{"formula": "NiGe on ZnSe(001)", "xc": "r2SCAN", "interface energy per unit area [J/m2]": 1.27}
{"formula": "film of PtGeSe(010) (Pca2₁) on GeO₂(110) (P4₂/mnm)", "xc": "r2SCAN+rVV10", "work of separation W_sep [J/m2]": 0.95, "shortest interatomic distance across the interface [Å]": 2.54, "potential step due to the interface dipole [eV]": -1.10}
{"formula": "film of VN(100) (Fm3̄m) on AlGa₃N₄(010) (Cm) [wurtzite (11-20)]", "xc": "r2SCAN+rVV10", "remark": "this method failed a lab check: work of separation", "work of separation W_sep [J/m2]": 1.53}
{"formula": "single-layer GaS contacted by NbS₂", "xc": "r2SCAN+rVV10", "unrelaxed work of separation W_sep [J/m2]": 0.255, "vertical distance between the monolayer and the surface [Å]": 3.325, "WF of the contact [eV]": 6.263, "VL shift on addition of the two-dimensional layer [eV]": -0.317}
{"formula": "P-4m2 InGaAs2(112) [zincblende (110)] on P-4m2 AlGaAs2(100) [zincblende (110)], fit 3", "xc": "r2SCAN+rVV10 with HSE06 band edges", "remark": "not checked against measurements", "band offset VBM(InGaAs₂) − VBM(AlGaAs₂) [eV]": 0.41, "band offset CBM(InGaAs₂) − CBM(AlGaAs₂) [eV]": -0.78}
{"formula": "film of YSb(100) (Fm3̄m) on ZnF₂(100) (P4₂/mnm)", "xc": "r2SCAN+rVV10", "shortest interatomic distance across the interface [Å]": 2.09, "potential step due to the interface dipole [eV]": -0.68}
{"formula": "YTe–SiGe(110) interface", "xc": "r2SCAN", "interface energy per unit area [J/m2]": 0.36}
{"formula": "HfNi2Ga on GaN(0001)", "xc": "r2SCAN", "interface energy per unit area [J/m2]": 0.74}
{"formula": "film of Mg₂Ge(111) (Fm3̄m) on Pr₂O₃(0001) (P3̄m1)", "xc": "r2SCAN+rVV10", "work of separation W_sep [J/m2]": 1.03, "shortest interatomic distance across the interface [Å]": 2.00, "potential step due to the interface dipole [eV]": 0.19}
{"formula": "ErSi on InGaAs2(001)", "xc": "r2SCAN with HSE06 band edges", "remark": "this method failed a lab check: a barrier's change between two contacts on one III–V crystal; this method failed a lab check: a barrier's change between two nitrides or other such compounds on Si or Ge; 4f levels left out", "n-SBH [eV]": -0.32, "p-SBH [eV]": 0.84}
{"formula": "4H-SiC channel with an Al₀.₇Zn₀.₃O₁.₃₅ dielectric", "xc": "dielectric-dependent PBE0", "remark": "a learned potential made the glass", "calculated Eg,ins [eV]": 6.051}
{"formula": "film of SnO₂(110) (P4₂/mnm) on Ca₃GeO(121) (Imma)", "xc": "r2SCAN+rVV10", "work of separation W_sep [J/m2]": 1.90, "shortest interatomic distance across the interface [Å]": 2.29, "potential step due to the interface dipole [eV]": 3.62}